compound, space group, case, method, remark, result
Y3PdCu2, "P4/mmm, tetragonal", "neutral vacant Cu site (VCu), 24 atoms per supercell", DFT-r2SCAN, -, density of states within about 0.4 eV of the Fermi energy 0.714 states/eV per atom
MgMnF4, "C2/c, monoclinic", "(001) facet, slab thickness = 7.3 Å", DFT-PBEsol, -, max. atomic spin moment m_s 4.223 μ_B
ZrOTe, "P4/nmm, tetragonal", "2D slab, 2-layer-thick film", rVV10, -, average electron effective mass 1.06 m_e
Pb2Sn3HgTe6, "P-1, triclinic", "neutral antisite Sn on the Te sublattice (SnTe) (next to 2 Hg, 1 Pb and 3 Sn), 36-atom supercell, elemental reference states", PET-OMat-S (machine-learned potential), -, energy of formation 0.7 eV
ZrBi, "P2_13, cubic", "neutral N at an interstitial site (N_i), 32-atom supercell, Zr-rich conditions", DFT-r2SCAN, -, energy of formation -0.8 eV
MAX-phase Ti2GaC, -, -, DFT-r2SCAN, -, density of states within about 0.2 eV of the Fermi energy 0.331 states/eV per atom
Cd5S3Se2, "Cm, monoclinic", "P dopant on a S site (PS) (site 1 of 2), 1/9 substitution", MACE-MPA-0 (machine-learned potential), -, substitution energy E_sub 1.3 eV
IrZn8, "I4/mmm, tetragonal", "(100) facet, slab thickness = 8.1 Å", DFT-r2SCAN, -, vacuum work function 3.9 eV
KLaGeSe4, "P2_1, monoclinic", "neutral antisite Ge on the Se sublattice (GeSe) (site 1 of 4), 28-atom supercell, elemental reference states", DFT-HSE06, doubtful: it includes the strain energy of another functional's geometry, energy of formation 3.4 eV
FeCoNi4, "Pmm2, orthorhombic", "(110) facet, slab thickness = 8.0 Å", r²SCAN+rVV10, doubtful: it includes the strain energy of another functional's geometry, surface energy σ 2.5 J/m2
Hf3SSeTe4, "P3m1, trigonal", "neutral vacant Te site (VTe) (site 3 of 4), 36 atoms per supercell", r²SCAN+D3(BJ), -, density of states within about 0.4 eV of the Fermi energy 0.263 states/eV per atom
CsRbCd2SbAs, "P1, triclinic", -, DFT (LDA), -, calculated energy band gap 0.0 eV